Simulation summary

CsNaMg2As2 (#99) was studied in r2SCAN, where its V/N equals 29 Å^3/atom. Within PBEsol, NiAgSn (#139) is found to have an E_f of 0.0 eV/atom.